- wolframite NiO₄W: r2SCAN+U specific heat capacity at constant volume cV (T = 298 K) 0.357 kJ/(kg K)